Simulation summary

HSE06@PBE run on BaPbSSe [R3m] finished: calculated band gap = 2.32 eV
PBE run on beryllium zinc oxide Be3ZnO4 [Amm2] finished: calculated band gap = 3.74 eV
HSE06@PBE run on Bi2Sb2SeTe5 [Pm], 2D sheet, 2-layer-thick film finished: calculated band gap = 0.71 eV
r2SCAN+D3(BJ) run on Hf4S4TeSe3 [P1] finished: calculated band gap = 0.72 eV
PBE0 run on Li2BrCl [P4/mmm] finished: calculated band gap = 7.72 eV
rev-vdW-DF2 run on PtSeTe [P3m1], 2D sheet, 1 layer thick finished: calculated band gap = 0.93 eV
BLYP run on cubic perovskite yttrium orthoaluminate finished: calculated band gap = 2.95 eV
PBE+D3(BJ) run on aluminum chloride [C2/m], 2D sheet, 2-layer-thick film finished: calculated band gap = 5.31 eV
HSE06@PBE run on alpha-quartz silica (0001) surface [P3_221], slab thickness = 9.1 Å finished: calculated band gap = 5.54 eV [lab value: bulk SiO2 (α-quartz, P3121): band gap = 8.9 eV]
HSEsol run on hafnium zirconium platinum germanide HfZrPt2Ge2 [P-4m2] finished: calculated band gap = 1.60 eV
HSE06@PBE run on Al3As2Sb (11-20) surface [P3m1], slab thickness = 6.2 Å finished: calculated band gap = 0.66 eV
rSCAN run on Al2AsSb [R3m] finished: calculated band gap = 0.85 eV
PBE0@PBE run on Mg4PBr5 [P-62m] finished: calculated band gap = 3.64 eV
r2SCAN+rVV10 run on InBP2 (11-20) surface [R3m], slab thickness = 3.6 Å finished: calculated band gap = 1.44 eV
PBEsol run on lanthanum yttrium tantalum oxide LaYTa2O8 [P1] finished: calculated band gap = 2.87 eV
HSE06@PBE run on BiSbS3 [C2/m], 2D sheet, 2-layer-thick film finished: calculated band gap = 1.44 eV